cobalt nickel antimonide (CoNi6Sb) [P4/mmm, tetragonal] by PBEsol → calculated VBM–CBM gap 0.0 eV
strontium calcium indium arsenide (Sr2CaIn2As4) [C2/m, monoclinic], (110) slab, t_film = 8.1 Å by HSE06 → calculated VBM–CBM gap 0.6 eV
TaSeS [Cm, monoclinic] by HSE06+D3(BJ) → calculated VBM–CBM gap 0.0 eV [observed: TaSeS (1T, P-3m1): band gap = 0 eV (a metal, no gap)]
Sc-Fe compound Sc5Fe [C2/m, monoclinic], (100) slab, t_film = 15.3 Å by HSE06 → calculated VBM–CBM gap 0.0 eV